First-principles data

MACE-MPA-0 (machine-learned potential) gives BaCuSe2 (P4/nmm) (remark: without LO-TO splitting) an ω_max(Γ) of 195 cm^-1.

r²SCAN predicts that a substitutional Ta impurity at the Mo site (8-fold site) in monoclinic Ru₇Mo₃Nb₄ (P2/m, no. 10) (substituted fraction x = 1/6) has a substitutional energy of -1.3 eV.

PBEsol predicts that a (10-10) film of Ti2Rh3Cu (about 7 Å thick ({211} on the underlying cubic axes), with Mn for the outermost Cu) has a work function of 4.0 eV.

PBEsol predicts that tetragonal Zr₂HfCN₂ (I4/mmm, no. 139) has a DOS near E_F (about ±0.2 eV) of 0.262 states/eV per atom, a Hill shear modulus of 180.7 GPa, a Young's modulus (Voigt–Reuss–Hill average) of 441.1 GPa, an elastic stiffness coefficient c11 of 496.3 GPa, an elastic stiffness coefficient c12 of 187.8 GPa and an elastic stiffness coefficient c13 of 111.3 GPa.

GAM gives a substitutional Sb impurity at the S site (site 2 of 3) in triclinic Pb₄Mg₂S₃Se₃ (P1, no. 1) (substituted fraction x = 1/6) (remark: doubtful: it includes the strain energy of another functional's geometry) a substitutional energy of 2.3 eV.

r²SCAN gives orthorhombic NbAlO₄ (010) (P2₁2₁2, no. 18) (film thickness 7.4 Å) a conduction band minimum below the vacuum level of 4.0 eV.

PBEsol predicts that MoRh8 (I4/mmm) has a DOS near E_F (about ±0.4 eV) of 1.014 states/eV per atom.

r²SCAN gives the (100) surface of Ta2Ni3 (P4/nmm) (6.3 Å film) a DOS near E_F (about ±0.2 eV) of 0.974 states/eV per atom.

r²SCAN predicts that tetragonal SnAu₄Y (110) (P4/mmm, no. 123) (film thickness 10.3 Å) has a theoretical bandgap of 0.0 eV.

HSEsol predicts that the (010) surface of K2PbSeTe (P21/m) (6.8 Å film) has a theoretical direct gap E_g,dir of 2.517 eV.

HSE12 gives trigonal Ga₂Cu₂ScY (112̄0) (P3̄m1, no. 164) (film thickness 6.4 Å) (remark: doubtful: it includes the strain energy of another functional's geometry) a surface energy of 1.7 J/m2.

r²SCAN gives tetragonal Ni₁₄MnV (P4/mmm, no. 123) (remark: doubtful) a lattice parameter a of 4.960 angstrom and a c-axis lattice parameter of 7.021 angstrom.